Within PET-OMat-S+D3(BJ) (machine-learned potential), an isolated sheet of Bi2Sb2SeTe5 (P2/m) (1-layer-thick film) is found to have a formation enthalpy of -0.1 eV per atom.
BaCaPb2Ti4O12 (Amm2) was studied in PBE+U (remark: doubtful), where its m_h* (harmonic average over directions) equals 1.456 m₀.
Within DFT-r2SCAN, Cd3HgSe4 (Pc) is found to have a mean bond length at the Hg site for 4-fold coordination of 2.681 Å.
Within DFT-PBEsol, Ga_Si (site 2 of 4) in ordered Si0.5Ge0.5 (Cm) (sublattice concentration 1/16) is found to have a substitution energy E_sub of 0.4 eV.